r2SCAN+rVV10 gives the reaction Hf(Me2amd)* + 3 F* → HfF3(Me2amd)(g) (Me2amd = N,N'-dimethylacetamidinate) at the added Hf atom (originally bonded to 6 F) on HfF4(100) with one added HfF4 unit (1.52 nm² cell) (remark: not checked against measurements) a desorption energy of the etch product of 2.92 eV.

HSE predicts that O interstitial in amorphous In-Ga-Zn-O (In:Ga:Zn = 2:1:3) (at a site where it rests at charge 0 as a peroxide ion, with O bonded to Zn at 1.99 Å, Zn at 2.01 Å, Zn at 2.41 Å, and O bonded to Zn at 2.05 Å, Zn at 2.18 Å, In at 2.27 Å) (remark: a learned potential made the glass; not checked against measurements, and a related check on crystals missed; a single hole may be bound too weakly; one site in one model; includes a lasting rearrangement of the glass) has a transition level below conduction band (0/-1) of 0.26 eV, a transition level below conduction band (-1/-2) of 0.80 eV, a transition level above valence band (0/-1) of 1.85 eV and a transition level above valence band (-1/-2) of 1.31 eV.

r2SCAN-D4//ωB97X-D3(BJ) predicts that gas-phase negative ion formation via e⁻ + TiOCl2 → TiOCl⁻ + Cl (remark: not checked against measurements) has a thermochemical threshold energy at 0 K of 3.15 eV.

ωB97X-D3(BJ) gives gaseous P(NH2)⁺ (doublet, cation of: amidophosphorus) a harmonic wavenumber (mode 1 of 6 in ascending order) of 824 cm-1, a harmonic wavenumber (mode 2 of 6 in ascending order) of 858 cm-1, a harmonic wavenumber (mode 3 of 6 in ascending order) of 1087 cm-1, a harmonic wavenumber (mode 4 of 6 in ascending order) of 1594 cm-1, a harmonic wavenumber (mode 5 of 6 in ascending order) of 3446 cm-1 and a harmonic wavenumber (mode 6 of 6 in ascending order) of 3533 cm-1.